CdSnSe2 [P4/mmm, no. 123] | SevenNet-0 (machine-learned potential) | wavenumber of the lowest-lying optical phonon at the Brillouin zone centre (negative if imaginary) -39.07 cm^-1
CoSi2 [I4/mcm, no. 140] | optB88-vdW | wavenumber of the lowest-lying optical phonon at the Brillouin zone centre (negative if imaginary) 174.2 cm^-1
CdSnSb2 [I-42d, no. 122], +2.4% biaxial strain parallel to (100) | SG4 (remark: doubtful: differences from other cells or methods may come from unequal k-meshes, smearings or other settings) | wavenumber of the lowest-lying optical phonon at the Brillouin zone centre (negative if imaginary) 29.43 cm^-1
LiCaRuGa3 [R3m, no. 160], -1.5% biaxial strain parallel to (0001) | HSE | wavenumber of the lowest-lying optical phonon at the Brillouin zone centre (negative if imaginary) 113.8 cm^-1
Zn2GeSiSbP3 [P1, no. 1] | GGA-PBEsol | wavenumber of the lowest-lying optical phonon at the Brillouin zone centre (negative if imaginary) 77.55 cm^-1
CoB [P6_3/mmc, no. 194] | r²SCAN | wavenumber of the lowest-lying optical phonon at the Brillouin zone centre (negative if imaginary) 276.6 cm^-1
LiLa2AuO2Te2 [P-4m2] | MACE-MPA-0 (machine-learned potential) | wavenumber of the lowest-lying optical phonon at the Brillouin zone centre (negative if imaginary) 30.40 cm^-1
MgGeP2 [P-4m2, no. 115], uniaxial strain ε = -1.5% along [100] | r²SCAN | wavenumber of the lowest-lying optical phonon at the Brillouin zone centre (negative if imaginary) 106.0 cm^-1
Ag2ZnIn [I-4m2, no. 119] | GGA-PBEsol | wavenumber of the lowest-lying optical phonon at the Brillouin zone centre (negative if imaginary) 84.76 cm^-1 | 300 K lattice-scattering resistivity in the basal plane 8.730 μΩ·cm | phonon resistivity ρph parallel to c at T = 300 K 14.28 μΩ·cm | electron-phonon coupling strength λ 0.414 | 300 K electron mean free path 11.99 nm
Sn2SiGeO8 [I-4m2, no. 119] | r²SCAN+D3(BJ)-ATM | wavenumber of the lowest-lying optical phonon at the Brillouin zone centre (negative if imaginary) 116.1 cm^-1 | direction-averaged optical dielectric constant 3.806 | direction-averaged n(0) 1.951
ZrNbSn [I4/mmm, no. 139] | MACE-MPA-0 (machine-learned potential) | wavenumber of the lowest-lying optical phonon at the Brillouin zone centre (negative if imaginary) 75.28 cm^-1
CaNiC [P4_2/mmc, no. 131], with the lattice vectors of CaNiN | SevenNet-0 (machine-learned potential) | wavenumber of the lowest-lying optical phonon at the Brillouin zone centre (negative if imaginary) 99.49 cm^-1